mBEEF gives Al2GaAuLa [Imm2, no. 44] a computed VBM–CBM gap of 0.00 eV.

GW (G₀W₀@r2SCAN) predicts that TiFeTe [F-43m] has a computed VBM–CBM gap of 1.15 eV.

HSE06 hybrid DFT gives HfZn7 [Fm-3m] a computed VBM–CBM gap of 0.00 eV.

DFT-LDA gives GaCo3Sc2 [R-3m, no. 166] (under 10 GPa pressure) a computed VBM–CBM gap of 0.00 eV.

HISS gives CdZn4S3Te2 [R3m] (+1.5% biaxial strain in the (11-20) plane, other dimensions held) a computed VBM–CBM gap of 1.53 eV.

r2SCAN meta-GGA gives NbTaSiGe [Pmm2, no. 25] a computed VBM–CBM gap of 0.00 eV.

r2SCAN+rVV10 predicts that Mo6WCo [C2/m, no. 12] (remark: not the ground state) has a computed VBM–CBM gap of 0.00 eV.

B3PW91 gives ThNI [P4/nmm] a computed VBM–CBM gap of 4.14 eV.

r2SCAN+D3(BJ)-ATM predicts that La4S2TeSeH4 [C2/m, no. 12] (+2.4% biaxial strain parallel to (001)) has a computed VBM–CBM gap of 2.36 eV.

evGW0@PBEsol gives aluminium monoxycarbide (Al2CO) [R-3m, no. 166] (+2.25% biaxial strain parallel to (10-10)) a computed VBM–CBM gap of 1.66 eV.

HSE06 hybrid DFT predicts that PtSn2HfS8 [C2/m, no. 12] (+3% biaxial (100) strain at constant perpendicular cell length) has a computed VBM–CBM gap of 1.59 eV.

rSCAN predicts that KSbS [P2_1/m, no. 11] has a computed VBM–CBM gap of 0.71 eV.

TPSSh predicts that Ca3N2 [P-3m1] (+2.4% biaxial strain in the (10-10) plane) has a computed VBM–CBM gap of 2.10 eV. Experimentally, unstrained Ca3N2 (α, anti-bixbyite, Ia-3) has a band gap of 1.55 eV.

GW (G₀W₀@HSE06) predicts that Rb2CuAuC4 [Pmmm] (at 1.5 GPa) has a computed VBM–CBM gap of 3.48 eV.

DFT-LDA predicts that SnPb3Se4 [C2/m, no. 12] has a computed VBM–CBM gap of 0.00 eV.

HISS predicts that Ti3Zn2Ga [P4/mmm] (-1.5% biaxial strain in the (001) plane) has a computed VBM–CBM gap of 0.00 eV.